ScVSi4(110) surface [#22], 8.3 Å thin film; r2SCAN meta-GGA (remark: doubtful: it includes the strain energy of another functional's geometry); surface energy: 1.83 J/m²
Ti2SiGe [P21/m], (010) surface, 3.6 Å film; PET-MAD-S 1.6 (machine-learned potential); surface energy: 1.75 J/m²
Ni3Sn4(001) surface [#12], 15.3 Å thin film; DFT-LDA (remark: doubtful: it includes the strain energy of another functional's geometry); surface energy: 1.16 J/m²
PbSbAsO6 [P312], (11-20) surface, 5.2 Å film; r2SCAN meta-GGA (remark: doubtful: it includes the strain energy of another functional's geometry); surface energy: 0.73 J/m²
BaSi2(11-20) surface [#191], 6.2 Å thin film; PBE+D3 (remark: doubtful: it includes the strain energy of another functional's geometry); surface energy: 0.56 J/m²
L12 NbIr3(111) surface, 4.5 Å thin film; PW91 (remark: doubtful: it includes the strain energy of another functional's geometry); surface energy: 2.73 J/m²
CdSiBi2(110) surface [#122], 4.6 Å thin film; PET-OMat-S+D3(BJ) (machine-learned potential); surface energy: 0.42 J/m²
NbCr3C4(100) surface [#12], 14.4 Å thin film; DFT (PBE); surface energy: 2.36 J/m²
Ge3C(11-20) surface [#156], 7.3 Å thin film; DFT (PBE); surface energy: 0.33 J/m²
HfSiSe [P4/nmm], (100) surface, 7.1 Å film; CHGNet 0.3.0+D3(BJ) (machine-learned potential); surface energy: 1.41 J/m²
TaNbAsP(010) surface [#44], 10.2 Å thin film; DFT (PBE) (remark: doubtful: it includes the strain energy of another functional's geometry); surface energy: 2.49 J/m²
Cu2InAlO4(10-10) surface [#164], 10.6 Å thin film; r²SCAN+rVV10 (remark: doubtful: it includes the strain energy of another functional's geometry); surface energy: 0.80 J/m²
In2GaAlP4(010) surface [#8], 8.0 Å thin film; MACE-MPA-0 (machine-learned potential); surface energy: 0.56 J/m²
Ca2PI(11-20) surface [#166], 17.2 Å thin film; r²SCAN+D3(BJ) (remark: doubtful: it includes the strain energy of another functional's geometry); surface energy: 0.90 J/m²
monoclinic GaAlO3(001) surface [#12], 11.1 Å thin film; DFT (PBE) (remark: doubtful: it includes the strain energy of another functional's geometry); surface energy: 1.16 J/m²
Ga2Al3As4Sb [R3m], (11-20) surface, 8.3 Å film; DFT-LDA (remark: doubtful: it includes the strain energy of another functional's geometry); surface energy: 0.75 J/m²
Al5PAs4(100) surface [#44], 4.0 Å thin film; PET-MAD-S 1.6 (machine-learned potential); surface energy: 0.69 J/m²
RuIr(11-20) surface [#187], 5.4 Å thin film; DFT (PBEsol); surface energy: 3.69 J/m²
Ni3In2Bi2 [C2/m], (001) surface, 5.2 Å film; r²SCAN+SOC (remark: doubtful: it includes the strain energy of another functional's geometry); surface energy: 0.37 J/m²
zinc-blende CuCl(110) surface [#216], 16.8 Å thin film; r2SCAN meta-GGA (remark: doubtful: it includes the strain energy of another functional's geometry); surface energy: -0.14 J/m²
tetragonal WSi2 [I4/mmm], (110) surface, 9.1 Å film; DFT (PBE); surface energy: 2.25 J/m²
GeC(11-20) surface [#166], 16.3 Å thin film; PET-OMat-S (machine-learned potential); surface energy: 1.50 J/m²
TiTa(010) surface [#65], 11.5 Å thin film; PET-OMat-S (machine-learned potential); surface energy: 1.81 J/m²
GaBSb2(11-20) surface [#156], 6.0 Å thin film; PBE+D3 (remark: doubtful: it includes the strain energy of another functional's geometry); surface energy: 0.52 J/m²
SnSTe(001) surface [#216], 11.3 Å thin film; DFT (PBEsol) (remark: doubtful: it includes the strain energy of another functional's geometry); surface energy: 0.31 J/m²
Ga2GeSiO7(010) surface [#8], 4.1 Å thin film; DFT (PBE); surface energy: 1.72 J/m²
TiNbN2(11-20) surface [#187], 4.4 Å thin film; SevenNet-0 (machine-learned potential); surface energy: 2.40 J/m²
TiVMnFe(110) surface [#99], 8.1 Å thin film; PET-OMat-S (machine-learned potential); surface energy: 2.61 J/m²
hcp Ru(10-10) surface, 11.7 Å thin film; DFT (PBEsol); surface energy: 3.38 J/m²
Fe3CoB2 [Fmm2], (110) surface, 7.2 Å film; MACE-MPA-0 (machine-learned potential); surface energy: 2.79 J/m²
beta-LiAsSe2(010) surface, 13.5 Å thin film; PET-OMat-S (machine-learned potential); surface energy: 0.17 J/m²
orthorhombic SrSnO3(100) surface [#62], 5.8 Å thin film; DFT (PBE); surface energy: 0.90 J/m²